When Rb2MgNp2S6 (space group C2/m) is calculated with r²SCAN+rVV10, the electric field gradient V_zz at Rb is -6.07 ×10²¹ V/m², the electric field gradient asymmetry η at the rubidium nucleus is 0.08, the absolute value of the nuclear quadrupole coupling constant of rubidium is 19.6 MHz, the highest ν_NQR(Rb) is 9.81 MHz, the electric field gradient V_zz at Mg is -0.38 ×10²¹ V/m² and the electric field gradient asymmetry η at the magnesium nucleus is 0.51.
We ran r2SCAN meta-GGA on K3Nb3O6(BO3)2 (space group #157) and found that its electric field gradient V_zz at K is 1.89 ×10²¹ V/m², its electric field gradient asymmetry η at the potassium nucleus is 0.39, its absolute value of the nuclear quadrupole coupling constant of potassium is 2.76 MHz, its highest ν_NQR(K) is 1.42 MHz, its electric field gradient V_zz at Nb is -2.64 ×10²¹ V/m² and its electric field gradient asymmetry η at the niobium nucleus is 0.00.
When Y4CoAg (space group C2/c) is calculated with r2SCAN meta-GGA, the electric field gradient V_zz at Co is 1.84 ×10²¹ V/m², the electric field gradient asymmetry η at the cobalt nucleus is 0.55, the absolute value of the nuclear quadrupole coupling constant of cobalt is 18.7 MHz, the highest ν_NQR(Co) is 3.88 MHz, the electric field gradient V_zz at Ag is -6.07 ×10²¹ V/m² and the electric field gradient asymmetry η at the silver nucleus is 0.02.
We ran r2SCAN meta-GGA on Ru6ZnSi5 (space group Immm) and found that its electric field gradient V_zz at Zn is 0.43 ×10²¹ V/m², its electric field gradient asymmetry η at the zinc nucleus is 0.63, its absolute value of the nuclear quadrupole coupling constant of zinc is 1.27 MHz and its highest ν_NQR(Zn) is 0.356 MHz.
We ran r2SCAN meta-GGA on Sc4HfRu intermetallic (space group #123) and found that its electric field gradient V_zz at Hf is 10.3 ×10²¹ V/m², its electric field gradient asymmetry η at the hafnium nucleus is 0.00, its absolute value of the nuclear quadrupole coupling constant of hafnium is 839 MHz, its highest ν_NQR(Hf) is 180 MHz, its electric field gradient V_zz at Ru is 5.40 ×10²¹ V/m² and its electric field gradient asymmetry η at the ruthenium nucleus is 0.00.
We ran r2SCAN meta-GGA on scandium platinum gallium silicide (ScPtGaSi) (space group #12) and found that its electric field gradient V_zz at Sc is 2.05 ×10²¹ V/m², its electric field gradient asymmetry η at the scandium nucleus is 0.96, its absolute value of the nuclear quadrupole coupling constant of scandium is 10.9 MHz, its highest ν_NQR(Sc) is 2.10 MHz, its electric field gradient V_zz at Ga is 2.51 ×10²¹ V/m² and its electric field gradient asymmetry η at the gallium nucleus is 0.07.
We ran r²SCAN+rVV10 on C13H12MnN8 (space group #2) and found that its electric field gradient V_zz at Mn is -2.10 ×10²¹ V/m², its electric field gradient asymmetry η at the manganese nucleus is 0.80, its absolute value of the nuclear quadrupole coupling constant of manganese is 16.8 MHz and its highest ν_NQR(Mn) is 4.58 MHz.
We ran r²SCAN+rVV10 on barium thulium selenide (BaTm2Se4) (space group #62) and found that its electric field gradient V_zz at Ba is 3.51 ×10²¹ V/m², its electric field gradient asymmetry η at the barium nucleus is 0.50, its absolute value of the nuclear quadrupole coupling constant of barium is 20.0 MHz and its highest ν_NQR(Ba) is 10.4 MHz.
When Pd2PtAu2 (space group R-3m) is calculated with r2SCAN meta-GGA, the electric field gradient V_zz at Pd is -1.79 ×10²¹ V/m², the electric field gradient asymmetry η at the palladium nucleus is 0.00, the absolute value of the nuclear quadrupole coupling constant of palladium is 28.5 MHz and the highest ν_NQR(Pd) is 8.55 MHz.
When AlAsSe4 (space group #15) is calculated with r²SCAN+rVV10, the electric field gradient V_zz at Al is 0.65 ×10²¹ V/m², the electric field gradient asymmetry η at the aluminum nucleus is 0.97, the absolute value of the nuclear quadrupole coupling constant of aluminum is 2.32 MHz, the highest ν_NQR(Al) is 0.616 MHz, the electric field gradient V_zz at As is 1.29 ×10²¹ V/m² and the electric field gradient asymmetry η at the arsenic nucleus is 0.40.
We ran r2SCAN meta-GGA on YSc2CuAl3Ge2 (space group Amm2) and found that its electric field gradient V_zz at Y is 1.74 ×10²¹ V/m², its electric field gradient asymmetry η at the yttrium nucleus is 0.35, its electric field gradient V_zz at Sc is 0.61 ×10²¹ V/m², its electric field gradient asymmetry η at the scandium nucleus is 0.07, its absolute value of the nuclear quadrupole coupling constant of scandium is 3.26 MHz and its highest ν_NQR(Sc) is 0.698 MHz.
When sodium calcium ruthenium oxide (Na3Ca2RuO6) (space group #12) is calculated with r2SCAN meta-GGA, the electric field gradient V_zz at Ca is 2.86 ×10²¹ V/m², the electric field gradient asymmetry η at the calcium nucleus is 0.19, the absolute value of the nuclear quadrupole coupling constant of calcium is 2.82 MHz, the highest ν_NQR(Ca) is 0.601 MHz, the electric field gradient V_zz at Ru is -1.84 ×10²¹ V/m² and the electric field gradient asymmetry η at the ruthenium nucleus is 0.24.